First-principles data

Q: What does MACE-MPA-0 (machine-learned potential) give for BaSr2Sn3O9 (P-3m1)?
A: The Debye temperature from elastic constants is 485.0 K.

Q: What does DFT (LDA) give for ordered Mg0.5Cd0.5Ga2O4 (F-43m, cubic)?
A: The Debye temperature from elastic constants is 505.0 K.

Q: What does DFT-PBEsol give for ordered Cs0.5K0.5CdCl3 (Fm-3m, cubic)?
A: The Debye temperature from elastic constants is 225.2 K.

Task: estimate the DFT-PBEsol result for Mg2SnSiN4 (P21).
Answer: Debye temperature from elastic constants 613.8 K

Task: estimate the PET-OMat-S+D3(BJ) (machine-learned potential) result for Hf2GeN4 (Imma).
Answer: Debye temperature from elastic constants 459.0 K

Task: estimate the PET-OMat-S (machine-learned potential) result for Au2In3CuNi6 (Pmm2, orthorhombic).
Answer: Debye temperature from elastic constants 266.4 K

Task: estimate the PET-OMat-S (machine-learned potential) result for FeMn3 (Pm-3m, cubic).
Answer: Debye temperature from elastic constants 467.3 K

Task: estimate the PET-MAD-S 1.6 (machine-learned potential) result for W2AlCuO8 (C2/c, monoclinic).
Answer: Debye temperature from elastic constants 435.1 K

Q: What does DFT-PBEsol give for Ag4TiS4 (I-42m)?
A: The Debye temperature from elastic constants is 195.1 K.

Task: estimate the PBEsol+D3 result for Na3Cl2Br (P-6m2, hexagonal).
Answer: Debye temperature from elastic constants 243.1 K

Task: estimate the DFT-PBE result for Ga3PAsSb (Cm).
Answer: Debye temperature from elastic constants 317.7 K

Q: What does SevenNet-l3i5+D3(BJ) (machine-learned potential) give for Hf2AlRbSO5 (Pmmm, orthorhombic)?
A: The Debye temperature from elastic constants is 446.7 K.

Task: estimate the SevenNet-0 (machine-learned potential) result for HfRbKCl6 (F-43m, cubic).
Answer: Debye temperature from elastic constants 119.7 K

Q: What does PET-OMat-S (machine-learned potential) give for CuAu-ordered In0.5Ga0.5Sb?
A: The Debye temperature from elastic constants is 205.0 K.

Q: What does Stillinger-Weber (force field) give for Hg2Cd4Se5S (P3m1, trigonal)?
A: The Debye temperature from elastic constants is 227.7 K.

Q: What does SevenNet-l3i5 (machine-learned potential) give for YNi2Rh3 (Cmmm)?
A: The Debye temperature from elastic constants is 348.6 K.

Task: estimate the MACE-MPA-0 (machine-learned potential) result for Cd2ZnO3 (C2/m).
Answer: Debye temperature from elastic constants 364.1 K

Q: What does PET-OMat-S (machine-learned potential) give for ordered In0.2Al0.8P0.6As0.4 (Cm, monoclinic)?
A: The Debye temperature from elastic constants is 401.1 K.

Q: What does PET-MAD-S 1.6 (machine-learned potential) give for Ga2InP2As (Imm2, orthorhombic)?
A: The Debye temperature from elastic constants is 338.0 K.

Task: estimate the DFT-PBE result for ordered In0.5Ga0.25Al0.25P (Pmm2, orthorhombic).
Answer: Debye temperature from elastic constants 360.5 K

Task: estimate the rigid-ion Morse (force field) result for Ti3SrBa2O9 (P-3m1, trigonal).
Answer: Debye temperature from elastic constants 563.7 K

Task: estimate the MACE-MPA-0 (machine-learned potential) result for RuTaTi2O8 (Immm, orthorhombic).
Answer: Debye temperature from elastic constants 551.8 K

Q: What does DFT-PBEsol give for Pb4Te2SSe (Pmmm)?
A: The Debye temperature from elastic constants is 197.9 K.

Task: estimate the SevenNet-0 (machine-learned potential) result for SnRuBa2O6 (Fm-3m, cubic).
Answer: Debye temperature from elastic constants 416.5 K